compound; case; functional; remark; E_rel vs. the preferred configuration of 3m site symmetry [eV]; mean NN distance d_NN of V [angstrom]; shift of V away from its nominal lattice site [angstrom]; total magnetic moment per dopant [Bohr magnetons]
3C polytype of SiC (F-43m) with vanadium substituting for 3.12% of the carbon at a dopant density of 1.5×10²¹ cm⁻³; periodic array of neutral dopants, at the undoped r2SCAN lattice, a competing form, site symmetry -43m; r²SCAN; not checked against measurements; 2.63; 2.229; 0.00; 0.85